Computed values

[HSE] orthorhombic Ag2GeS2Te(010) (Imm2), 17.8 Å thick layer: surface energy = 0.19 J/m2
[HSE] cubic GaPdRhZn(110) (F-43m), 17.0 Å thick layer (remark: doubtful: it includes the strain energy of another functional's geometry): surface energy = 1.33 J/m2
[r2SCAN+rVV10] orthorhombic BaCl2O6(010) (Fdd2), 6.7 Å thick layer (remark: doubtful: it includes the strain energy of another functional's geometry): surface energy = 0.32 J/m2
[AM05] LaPtAuSi2 (P4/nmm), (100) surface, 12.9 Å film (remark: doubtful: it includes the strain energy of another functional's geometry): surface energy = 1.52 J/m2
[GGA-PBEsol] cubic ytterbium trialuminide(111) (Pm-3m), 9.7 Å thick layer: surface energy = 1.43 J/m2
[HSE] trigonal CoRu2(0001) (P-3m1), 12.6 Å thick layer (remark: doubtful: it includes the strain energy of another functional's geometry): surface energy = 2.57 J/m2
[HSE] BaGdO2 (R-3m), (11-20) surface, 5.3 Å film (remark: doubtful: it includes the strain energy of another functional's geometry): surface energy = 0.93 J/m2
[GGA-PBEsol] rhombohedral potassium trifluorostannate(II) (R-3), (10-11) surface plane, 10.7 Å thick layer: surface energy = 0.26 J/m2
[SevenNet-0 (machine-learned potential)] hexagonal BP2Ru3Sc3(10-10) (P-62m), 22.6 Å thick layer: surface energy = 1.63 J/m2
[r²SCAN] PbTe2 (Pa-3), (001) surface, 3.8 Å film: surface energy = 0.30 J/m2
[HSE12s] MgTaGe (P4/nmm), (001) surface, 14.0 Å film (remark: doubtful: it includes the strain energy of another functional's geometry): surface energy = 0.92 J/m2
[optB88-vdW] orthorhombic IrRu5Ti6(001) (Immm), 19.4 Å thick layer (remark: doubtful: it includes the strain energy of another functional's geometry): surface energy = 2.68 J/m2
[SevenNet-0 (machine-learned potential)] rhombohedral CIrV2(11-20) (R3m), 5.6 Å thick layer: surface energy = 2.89 J/m2
[PET-OMat-S (machine-learned potential)] orthorhombic Pb4S4SeSn(010) (Imm2), 11.8 Å thick layer: surface energy = 0.09 J/m2
[HSE] PtSi2 (Pnnm), (110) surface, 12.3 Å film (remark: doubtful: it includes the strain energy of another functional's geometry): surface energy = 1.41 J/m2
[CHGNet 0.3.0 (machine-learned potential)] UCoAs2 (P4/nmm), (100) surface, 7.8 Å film: surface energy = 0.60 J/m2